First-principles data

## Ge(100)-(2×1), with one H on each dimer atom, etch step (*Ge)2(*GeH)GeH + HF(g) + H2O(g) → (*Ge)2(*GeH)GeF + H2(g) + H2O(g) (HF replacing H, with H2O as the proton's relay), 1.28 nm² cell
r²SCAN+rVV10 results
Ge-F distance at the transition state (a bond that the reaction forms): 2.03 Å
O-H distance at the transition state (a bond that the reaction forms): 1.02 Å
H-H distance at the transition state (a bond that the reaction forms): 0.93 Å
F-H distance at the transition state (a bond that the reaction breaks): 1.50 Å
O-H distance at the transition state (a bond that the reaction breaks): 1.34 Å
Ge-H distance at the transition state (a bond that the reaction breaks): 1.80 Å